First-principles data

free-standing (001) slab of tetragonal (P42/nmc) Hf0.5Zr0.5O2 with 2 cation layers, indexed using lattice parameters 3.6, 3.6 and 5.2 Å, alternating planes of hafnium and zirconium, uptake of 2 H2O per 26 Å² cell on each face by r²SCAN+rVV10 (remark: this method missed its lab check; it may have no barrier to the lower form; only metastable) => surface energy (mean of both faces, relative to the crystal and free H2O at 0 K) 0.00 J/m2